Task: estimate the HSE06+rVV10 on r²SCAN+rVV10 geometries result for one Cd atom on free-standing graphene with a six-atom hole (one ring) whose 6 rim atoms each carry one F (remark: the same calculation in r2SCAN+rVV10 missed its lab check).
Answer: energy of the transition state for crossing the sheet, with the free atom as zero 2.96 eV and energy at the top of the pass-through path measured from the adatom state on the pristine monolayer 3.14 eV

Task: estimate the HSE06+rVV10 on r²SCAN+rVV10 geometries result for individual Re atom on a free-standing 1H-MoSe₂ membrane with a hole of one Mo atom and the six Se atoms bonded to it (remark: the same calculation in r2SCAN+rVV10 missed its lab check; includes a lasting relaxation of the sheet; the empty opening is metastable).
Answer: energy of the transition state for crossing the sheet, with the free atom as zero -5.86 eV and energy at the top of the pass-through path measured from the adatom state on the pristine monolayer -4.84 eV

Q: What does HSE06+rVV10 on r²SCAN+rVV10 geometries give for isolated Ca atom on defective free-standing ML 1T-HfS₂ (one V_S, upper S sublayer) (remark: the same calculation in r2SCAN+rVV10 missed its lab check)?
A: The energy of the transition state for crossing the sheet, with the free atom as zero is -0.01 eV and the energy at the top of the pass-through path measured from the adatom state on the pristine monolayer is 3.23 eV.

Q: What does HSE06-D3(BJ) on r²SCAN+rVV10 geometries give for atomic carbon (one atom) on freestanding 1L 1H-MoS₂ with one vacancy in the top S sublayer (remark: r2SCAN+rVV10 missed the one such barrier measured; bonds of the sheet break open; new bonds form within the sheet; partly strain, at r2SCAN+rVV10's lattice constant)?
A: The energy at the translocation transition state referenced to the gas-phase atom is -2.79 eV.

Task: estimate the r²SCAN+rVV10 result for single Ga atom on freestanding 1H-MoTe₂ monolayer with an Te divacancy formed by removing the top and bottom Te atoms of one column (remark: this method missed its lab check).
Answer: energy of the transition state for crossing the sheet, with the free atom as zero -2.16 eV, energy relative to bulk Ga at the transition state for passing through 0.87 eV and energy at the top of the pass-through path measured from the adatom state on the pristine monolayer -0.78 eV

Task: estimate the r²SCAN+rVV10 result for one Se atom on free-standing graphene with a four-atom hole (one C and its three neighbours) (remark: not checked against measurements; roughly relaxed, and needn't be a minimum or a saddle).
Answer: energy at the narrowest point of the widest pore, relative to the free atom -1.25 eV

Q: What does r²SCAN+rVV10 give for single Zr atom on unsupported 1H-phase WS₂ monolayer with one substitutional O at an upper-face S site (remark: this method missed its lab check)?
A: The energy of the transition state for crossing the sheet, with the free atom as zero is 0.47 eV, the energy relative to bulk Zr at the transition state for passing through is 6.43 eV and the energy at the top of the pass-through path measured from the adatom state on the pristine monolayer is 2.69 eV.

Task: estimate the r²SCAN+rVV10 result for one N atom on unsupported monolayer graphene containing a six-atom ring vacancy with substitutional O at its 6 edge sites (remark: r2SCAN+rVV10 missed the one such barrier measured; bonds of the sheet break open).
Answer: energy at the translocation transition state referenced to the gas-phase atom -1.54 eV, energy relative to ½ N₂ at the transition state for passing through 3.23 eV and TS energy for passing through the layer relative to the pristine-layer adatom -1.09 eV

Task: estimate the r²SCAN+rVV10 result for one Se atom on a free-standing h-BN sheet, one layer thick, with a 21.8° tilt boundary of pentagonal and heptagonal rings containing N–N bonds (relaxed defect has inequivalent sides, one taken as the top) (remark: r2SCAN+rVV10 missed the one such barrier measured; bonds of the sheet break open).
Answer: energy at the translocation transition state referenced to the gas-phase atom 2.68 eV and TS energy for passing through the layer relative to the pristine-layer adatom 3.13 eV

Task: estimate the RPBE on r²SCAN+rVV10 geometries result for single Ca atom on freestanding 1T-TiS₂ monolayer with two S vacancies at nearest sites on opposite faces (remark: the same calculation in r2SCAN+rVV10 missed its lab check; includes a lasting relaxation of the sheet; the empty opening is metastable; the highest hop lies on one face, not in the crossing).
Answer: energy of the transition state for crossing the sheet, with the free atom as zero -2.40 eV and energy at the top of the pass-through path measured from the adatom state on the pristine monolayer 1.73 eV

Task: estimate the rev-vdW-DF2 on r²SCAN+rVV10 geometries result for single V atom on freestanding 1T-PtS₂ monolayer with two S vacancies at nearest sites on opposite faces (remark: the same calculation in r2SCAN+rVV10 missed its lab check; may not be converged; the empty opening is metastable).
Answer: energy of the transition state for crossing the sheet, with the free atom as zero -4.48 eV

Q: What does r²SCAN+rVV10 on rev-vdW-DF2 geometries give for single Pb atom on freestanding 1H-NbS₂ monolayer with an S divacancy formed by removing the top and bottom S atoms of one column (remark: this method missed its lab check; noisy, as this method makes the sheet falsely magnetic)?
A: The energy of the transition state for crossing the sheet, with the free atom as zero is -1.42 eV and the energy at the top of the pass-through path measured from the adatom state on the pristine monolayer is 2.28 eV.

Q: What does RPBE-D3(0) on r²SCAN+rVV10 geometries give for one H atom on a free-standing h-BN sheet, one layer thick, with a 21.8° tilt boundary of pentagonal and heptagonal rings containing B–B bonds (relaxed defect has inequivalent sides, one taken as the top) (remark: r2SCAN+rVV10 missed the one such barrier measured; partly strain, at r2SCAN+rVV10's lattice constant)?
A: The energy at the translocation transition state referenced to the gas-phase atom is 0.19 eV, the energy relative to ½ H₂ at the transition state for passing through is 2.47 eV and the TS energy for passing through the layer relative to the pristine-layer adatom is 0.24 eV.

Q: What does r²SCAN+rVV10 give for one calcium atom on an unsupported GaS monolayer with one sulfur vacancy on the upper side (remark: this method missed its lab check)?
A: The energy of the transition state for crossing the sheet, with the free atom as zero is -1.04 eV, the energy relative to bulk Ca at the transition state for passing through is 1.19 eV and the energy at the top of the pass-through path measured from the adatom state on the pristine monolayer is 0.76 eV.